Calculated properties

crystal	symmetry	method	result
Ca7Sb3ON	I4mm, No. 107	r2SCAN+rVV10	atomic volume 24.2 Å3/atom
Mg3Ti6C2N7	I4_1/a, No. 88	DFT (r2SCAN)	modulus of elasticity in shear 183 GPa; modulus of elasticity 433 GPa